Within r2SCAN, Mg4Pt2Zn [#166] is found to have a shortest Mg–Pt bond length of 2.63 angstrom and a shortest Mg–Zn bond length of 2.78 angstrom. Mg8Zn2Ga3 [Cmmm] was studied in r2SCAN, where its shortest Mg–Zn bond length equals 2.74 angstrom and its shortest Mg–Ga bond length equals 2.80 angstrom. Ga2Te3 [Cm] was studied in r2SCAN+rVV10, where its shortest Ga–Te bond length equals 2.58 angstrom. GeIrMnRu [#216] was studied in r2SCAN, where its shortest Mn–Ir bond length equals 2.61 angstrom, its shortest Mn–Ru bond length equals 2.61 angstrom and its shortest Ru–Ge bond length equals 2.61 angstrom. Ga2Sn2Sr3 [#71] was studied in r2SCAN, where its shortest Ga–Ga distance equals 2.42 angstrom, its shortest Ga–Sn bond length equals 2.71 angstrom and its shortest Sr–Ga bond length equals 3.41 angstrom. Within r2SCAN, AsS2Sn3 [#139] is found to have a shortest Sn–S bond length of 2.80 angstrom and a shortest Sn–As bond length of 2.87 angstrom. AgHfSi2O7 [C2] was studied in r2SCAN, where its shortest Si–O bond length equals 1.61 angstrom, its shortest Hf–O bond length equals 2.00 angstrom and its shortest Ag–O bond length equals 2.21 angstrom. CaMg2NpO6 [#146] was studied in r2SCAN, where its shortest Mg–O bond length equals 2.04 angstrom, its shortest Np–O bond length equals 2.06 angstrom and its shortest Ca–O bond length equals 2.27 angstrom. AgO6Pb2Te [#146] was studied in r2SCAN, where its shortest Te–O bond length equals 1.92 angstrom, its shortest Ag–O bond length equals 2.29 angstrom and its shortest Pb–O bond length equals 2.39 angstrom. Within r2SCAN, NbCu2Zn [P4/mmm] is found to have a shortest Cu–Zn bond length of 2.54 angstrom and a shortest Nb–Nb distance of 2.74 angstrom. La2Rh [#62] was studied in r2SCAN, where its shortest La–Rh bond length equals 2.55 angstrom. Within r2SCAN, α-silver vanadium trioxide is found to have a shortest V–O bond length of 1.66 angstrom and a shortest Ag–O bond length of 2.21 angstrom. GaIrV [#189] was studied in r2SCAN, where its shortest Ir–Ga bond length equals 2.54 angstrom and its shortest V–Ir bond length equals 2.63 angstrom. NaCoPO4 [Pnma] was studied in r2SCAN+U, where its shortest P–O bond length equals 1.53 angstrom, its shortest Co–O bond length equals 1.99 angstrom and its shortest Na–O bond length equals 2.28 angstrom. CTeTi2 [#194] was studied in r2SCAN, where its shortest Ti–C bond length equals 2.20 angstrom and its shortest Ti–Te bond length equals 2.82 angstrom. Within r2SCAN, Ba8Ga2Zn [#12] is found to have a shortest Ba–Ga bond length of 3.34 angstrom and a shortest Ba–Zn bond length of 3.53 angstrom. BaGe2F6 [C2/c] was studied in r2SCAN, where its shortest Ge–F bond length equals 1.83 angstrom and its shortest Ba–F bond length equals 2.73 angstrom. Within r2SCAN, FeIr4Al5 [P4/mmm] is found to have a shortest Fe–Al bond length of 2.47 angstrom and a shortest Ir–Al bond length of 2.56 angstrom. Within r2SCAN+U+rVV10, Br6MoTl2 [#87] is found to have a shortest Mo–Br bond length of 2.53 angstrom and a shortest Tl–Br bond length of 3.41 angstrom. ordered K2AuI0.5Br0.5 [#10] was studied in r2SCAN+rVV10, where its shortest K–Au bond length equals 3.28 angstrom, its shortest K–Br bond length equals 3.32 angstrom and its shortest K–I bond length equals 3.41 angstrom. Within r2SCAN, LaMg2Y [#225] is found to have a shortest La–Mg bond length of 3.37 angstrom and a shortest Y–Mg bond length of 3.37 angstrom. Within r2SCAN, Cu2Sc2Y [#127] is found to have a shortest Cu–Cu distance of 2.58 angstrom, a shortest Sc–Cu bond length of 2.79 angstrom and a shortest Y–Cu bond length of 2.99 angstrom. CrO3Rb2 [#15] was studied in r2SCAN+U, where its shortest Cr–O bond length equals 1.75 angstrom and its shortest Rb–O bond length equals 2.77 angstrom. Within r2SCAN, Ag3Sc2Y [#123] is found to have a shortest Sc–Ag bond length of 2.93 angstrom and a shortest Y–Ag bond length of 3.15 angstrom. Mo2O4Zn [#2] was studied in r2SCAN+U, where its shortest Zn–O bond length equals 1.93 angstrom and its shortest Mo–O bond length equals 1.94 angstrom. Within r2SCAN, CsF8H2Pt [#2] is found to have a shortest H–F bond length of 0.96 angstrom, a shortest Pt–F bond length of 1.88 angstrom and a shortest Cs–F bond length of 3.09 angstrom. CuGe3Y [#10] was studied in r2SCAN, where its shortest Cu–Ge bond length equals 2.33 angstrom and its shortest Y–Ge bond length equals 3.05 angstrom. Au2CaLa [#38] was studied in r2SCAN, where its shortest Au–Au distance equals 3.03 angstrom, its shortest Ca–Au bond length equals 3.09 angstrom and its shortest La–Au bond length equals 3.11 angstrom. AgLa2Pt4Sn3 [#115] was studied in r2SCAN, where its shortest Pt–Sn bond length equals 2.57 angstrom, its shortest Pt–Ag bond length equals 2.70 angstrom and its shortest La–Pt bond length equals 3.43 angstrom. MgRu5Si2Zr2 [#127] was studied in r2SCAN, where its shortest Ru–Si bond length equals 2.32 angstrom, its shortest Mg–Ru bond length equals 2.70 angstrom and its shortest Zr–Si bond length equals 2.73 angstrom. RuSi2Ta2 [#127] was studied in r2SCAN, where its shortest Ru–Si bond length equals 2.35 angstrom and its shortest Ta–Si bond length equals 2.67 angstrom. Within r2SCAN+rVV10, C24H24MnN6O10 [P-1] is found to have a shortest C–C distance of 1.38 angstrom and a shortest Mn–O bond length of 2.19 angstrom.